Na$_3$As [P6$_3$cm, #185] by r²SCAN -> As 4s electron count per atom (filled states) 1.8, occupied As 4s band center relative to the valence band maximum -9.01 eV, As 4p electron count per atom (filled states) 4.8, occupied As 4p band center relative to the valence band maximum -0.85 eV
HgInSeBr [P3m1, #156] by r²SCAN + SOC -> E$_g$ (r2SCAN+SOC) 1.33 eV
Zr$_3$CoGa [C2/m, #12] by r²SCAN -> Ga 4p electron count per atom (filled states) 2.5, mean energy of the filled gallium 4p states measured from the Fermi level -2.35 eV
SrFeAl$_4$ [Pmma, #51] by r²SCAN -> formation energy from the elements -0.2 eV atom⁻¹
TiGeSe [P4/nmm] by r²SCAN -> Ge NQCC (absolute value) 53.1 MHz, maximum germanium nuclear quadrupole resonance (NQR) frequency 8.85 MHz, EFG V$_{zz}$ (Se) -2.55 ×10²¹ V/m², asymmetry parameter η of the Se EFG tensor 0.00
SrSn2 [P63mc] by r²SCAN -> ⟨q$_{Bader}$⟩(Sr) 1.38 e, ⟨q$_{Bader}$⟩(Sn) -0.69 e
CaIn$_{15}$Sn$_4$ [P4/mmm, #123] by r²SCAN -> real part of the relative permittivity at 633 nm -40, imaginary permittivity ε″ at 633 nm 22
NaSbO2F2 [P21/c] by r²SCAN -> electron density-of-states effective mass 0.60 m0, CB effective density of states at 300 K 1.2e+19 per cm³, energy separation to the next conduction band 2.24 eV, m$_h$ 19 m0, valence-band density-of-states effective mass 27 m0, effective density of states in the valence band at 300 K 3.6e+21 per cm³
K$_2$HgCdBr$_6$ [R3, #146] by r²SCAN + SOC -> SOC-induced valence-band spin splitting 0.00 meV, k-linear spin-splitting coefficient of the valence band 0.09 eV Å, energy separation of the spin-split conduction bands 0.00 meV
C4H8Br2N4 [P21/c] by r²SCAN+rVV10 -> hole effective mass at 2° from the normal to the bc plane 17 m0, effective hole mass parallel to b 43 m0
Pb$_3$V$_4$O$_3$F$_{19}$ [Cc, #9] by r²SCAN+U -> average QTAIM atomic volume of Pb 20.1 Å3, average QTAIM atomic volume of V 6.5 Å3, average QTAIM atomic volume of O 16.8 Å3, average QTAIM atomic volume of F 13.8 Å3
ScAgAl [P-6m2, #187] by r²SCAN -> logarithmic volume derivative of the magnetic moment -1.28, K 87.9 GPa
Ba$_3$FeNb$_2$O$_9$ [C2/m, #12] by r²SCAN+U -> largest sphere-integrated spin magnetic moment 3.51 μB
HfNbMn$_4$ [F-43m, #216] by r²SCAN -> logarithmic volume derivative of the magnetic moment 1.71, K 85.8 GPa
Bi$_3$InTa$_4$O$_{16}$ [P1, #1] by r²SCAN shifted to the HSE06 gap + SOC -> n(589 nm) nearly ⊥ ab 2.35, index of refraction at 3° to the b-axis for a wavelength of 589 nm 2.36, refractive index (589 nm, nearly ⊥ bc plane) 2.43
Nb15MoO40F [C2] by HSE -> calculated smallest direct band-gap energy E$_g$,dir 3.45 eV, calculated band-gap energy (incl. SOC) 3.29 eV